alpha-Ti in P6_3/mmc, no. 194, Hf in dilute solid solution by DFT (r2SCAN) => E_sol(Hf_Ti) 0.16 eV, solution energy of Hf on the Ti site at saturation 0.21 eV, Hf_Ti defect relaxation volume ΔV_rel 5.2 Å^3